Calculated properties

- CsGdSeS (space group P2/m): r2SCAN0 mean atomic volume 31.6 Å3/atom
- ordered Zr₀.₇₅Ti₀.₂₅O₂ (space group P-43m), +2.4% (001) biaxial strain: DD-r2SCANH calculated lowest direct bandgap 5.459 eV
- ordered PbSn₀.₅Si₀.₅P₂ (space group I-4): r2SCAN calculated E_gap 0.24 eV
- lanthanum hexaboride (LaB₆) (space group Pm-3m), at the lattice parameters of CaB₆: r2SCAN bulk modulus B 188 GPa; vs lab value: unstrained LaB6 (CaB6 type, Pm-3m): bulk modulus = 164 GPa
- BaSrGeS₄ (space group P2₁/m), under uniaxial strain of -2.4% in the [100] direction: rVV10 calculated E_gap 2.55 eV
- C₆H₃I₃ (space group P2₁2₁2₁), 6 GPa: rVV10 (remark: doubtful) directional harmonic mean hole mass ⟨1/mh*⟩⁻¹ 0.993 m₀
- MgIn2SeSTe2 (space group P1), P1 order with 50% unlike pairs: HSE06 energy relative to the P1 ordering with 67% unlike pairs 16.10 meV/atom
- Cs₂HfO₃ (space group P2₁/c): PBEsol mean atomic volume 25.0 Å3/atom
- In₆GaP₂Sb₅ (space group R3m), 6 GPa: r2SCAN lattice parameter a 4.314 angstrom, lattice parameter c 74.68 angstrom, density 5.915 g/cm^3, average nearest-neighbor distance 2.609 angstrom, smallest first-neighbour distance of antimony 2.700 angstrom, largest Sb–ligand distance in the first coordination shell 2.748 angstrom
- BaGe3O4 (space group P-62c), +1.6% biaxial strain in the (10-10) plane: PBEsol directional harmonic mean hole mass ⟨1/mh*⟩⁻¹ 0.832 m₀, E(ε) − E(0) 2.357 meV/atom, ⟨σ∥⟩ (tension positive) 1.471 GPa
- Hf₂O (space group P-3m1): LDA mean atomic volume 14.4 Å3/atom
- SnInO₄ (space group I-4m2): PBEsol formation energy per atom -1.29 eV/atom